Calculated properties

compound & symmetry & system & functional & remark & result \\
\hline
(110)-oriented monoclinic As$_{3}$In$_{6}$P$_{2}$Sb surface & P2/m, monoclinic & 3.4 Å thick & r2SCAN & - & EA 4.6 eV \\
triclinic AsIr$_{4}$Sb$_{3}$Te$_{4}$ & P1, triclinic & - & LDA & doubtful: it includes the strain energy of another functional's geometry & energy of mixing ΔE$_{mix}$ (reference states: IrAsTe and IrSbTe, both in space group Pca21) 17.35 meV per atom \\
(010)-oriented orthorhombic BiSc$_{5}$Se$_{4}$ surface & Immm, orthorhombic & 8.3 Å thick & HSEsol & - & DOS within ~0.2 eV of E$_{F}$ 0.424 states/eV per atom \\
(110)-oriented fluorite-type PtSn$_{2}$ surface & - & 6.8 Å thick & r2SCAN & - & DOS within ~0.2 eV of E$_{F}$ 0.609 states/eV per atom \\